Computed values

1. HfZrO₄ (HZO) (space group P4̄m2), -0.8% biaxial strain parallel to (001): PBEsol (remark: without LO-TO splitting) highest Γ-point phonon frequency 673 cm-1
2. rhombohedral iron(III) fluoride (space group R3̄c): PBE calculated smallest direct gap 1.643 eV
3. Ta₃Si₄As₂ (space group C222): r2SCAN N(E) within ~0.2 eV of EF 0.329 states/eV per atom
4. HfMnPb (space group P6̄2c): PBE average volume per atom 19.6 A^3/atom
5. Pd (space group Fm-3m): r2SCAN+rVV10 bulk modulus B 196 GPa; vs experiment: bulk modulus = 180.8 GPa (298 K, isothermal)
6. WAsBr (space group P-6m2), at 6 GPa: LAK calculated VBM–CBM gap 0.00 eV
7. SnHgSeTe (space group Pm), -0.8% biaxial strain parallel to (100): rVV10 average volume per atom 29.2 A^3/atom
8. Ge₅Si (space group P3m1), under 0.5 GPa: PBEsol average volume per atom 22.3 A^3/atom